First-principles data

| Crystal | Case | Theory | Remark | Result |
|---|---|---|---|---|
| amorphous SiO2 with 4.1×10¹⁴ OH/cm² | reaction OH* + APTES → C9H22NO3Si* + H2O (APTES = (3-aminopropyl)triethoxysilane), 1.45 nm² cell | rev-vdW-DF2//r²SCAN+rVV10 | r2SCAN+rVV10 missed its lab check on barriers; a lower path may exist; one patch of a glass that a learned potential made; the slab has a lower form | E_a from the adsorbed state 1.64 eV; apparent activation energy relative to the separated reactants -0.03 eV |
| slab of Si(110) whose top-layer atoms are each capped with one H | etch step (*Si)(*SiH)2SiH + CF2(g) → (*SiH)2SiH-CF2-*Si (CF2 inserting into the Si-Si back bond), 1.25 nm² cell | RPBE//r²SCAN+rVV10 | r2SCAN+rVV10 missed its lab check on barriers | energy barrier from the adsorbed reactants to the transition state 1.94 eV; E_TS (relative to separated reactants) 2.03 eV; ΔE‡_rev 2.31 eV; overall reaction barrier, taken as the greatest climb from any state to one after it 2.03 eV |